{"compound": "Y6PdTe2", "space_group": "Pnma, #62", "method": "r²SCAN+rVV10", "N_4d(E_F) of Y in states/(eV·Y atom)": 0.78, "N_4d(E_F) of Pd in states/(eV·Pd atom)": 0.14, "N_5s(E_F) of Te in states/(eV·Te atom)": 0.011, "N_5p(E_F) of Te in states/(eV·Te atom)": 0.055}
{"compound": "Y2Pt12Si7", "space_group": "P-3", "method": "r²SCAN", "N_4d(E_F) of Y in states/(eV·Y atom)": 0.42, "N_5d(E_F) of Pt in states/(eV·Pt atom)": 0.17, "N_3p(E_F) of Si in states/(eV·Si atom)": 0.19}
{"compound": "LaThN2", "space_group": "R-3m, #166", "method": "r²SCAN", "N_5d(E_F) of La in states/(eV·La atom)": 0.66, "N_4f(E_F) of La in states/(eV·La atom)": 0.076, "N_6d(E_F) of Th in states/(eV·Th atom)": 0.29, "N_5f(E_F) of Th in states/(eV·Th atom)": 0.18, "N_2p(E_F) of N in states/(eV·N atom)": 0.052}
{"compound": "Ca2AlTiO6", "space_group": "P21/c, #14", "method": "r²SCAN", "N_3d(E_F) of Ca in states/(eV·Ca atom)": 0.054, "N_3p(E_F) of Al in states/(eV·Al atom)": 0.007, "N_3d(E_F) of Ti in states/(eV·Ti atom)": 0.018, "N_2p(E_F) of O in states/(eV·O atom)": 0.63}
{"compound": "Ca4Cu3Sb8", "space_group": "P-4m2, #115", "method": "r²SCAN+rVV10", "N_3d(E_F) of Ca in states/(eV·Ca atom)": 0.33, "N_3d(E_F) of Cu in states/(eV·Cu atom)": 0.17, "N_5s(E_F) of Sb in states/(eV·Sb atom)": 0.025, "N_5p(E_F) of Sb in states/(eV·Sb atom)": 0.60}
{"compound": "SrYNi2Si4", "space_group": "Amm2, #38", "method": "r²SCAN", "N_4d(E_F) of Sr in states/(eV·Sr atom)": 0.30, "N_4d(E_F) of Y in states/(eV·Y atom)": 0.49, "N_3d(E_F) of Ni in states/(eV·Ni atom)": 0.36, "N_3p(E_F) of Si in states/(eV·Si atom)": 0.24}
{"compound": "AgGe5Te6", "space_group": "C2/m, #12", "method": "r²SCAN+rVV10", "N_4d(E_F) of Ag in states/(eV·Ag atom)": 0.17, "N_4s(E_F) of Ge in states/(eV·Ge atom)": 0.18, "N_4p(E_F) of Ge in states/(eV·Ge atom)": 0.13, "N_5s(E_F) of Te in states/(eV·Te atom)": 0.013, "N_5p(E_F) of Te in states/(eV·Te atom)": 0.51}
{"compound": "Ti13Se24", "space_group": "P-1, #2", "method": "r²SCAN", "N_3d(E_F) of Ti in states/(eV·Ti atom)": 0.96, "N_4p(E_F) of Se in states/(eV·Se atom)": 0.089}